DFT results

crystal	space group	case	theory	remark	result
tetragonal Al4CoPtRu2	P4/mmm	-	DFT (PBEsol)	-	density of states within about 0.4 eV of the Fermi level 0.458 states/eV per atom
tetragonal Ba3Mg4Sr	P4/mmm	neutral H in an interstitial position, vs. pure elements, 32 atoms/cell	r2SCAN meta-GGA	-	formation energy -0.51 eV
Mo3WReS9Te	Cm	-	HSE06+D3(BJ)	-	formation energy -0.85 eV/atom
monoclinic GaIn2Sb3	P21	-	M06	doubtful: the run may have ended in a false, metastable or unconverged electronic or spin state	computed widest gap near the Fermi level 0.345 eV; computed gap between filled and empty levels 0.345 eV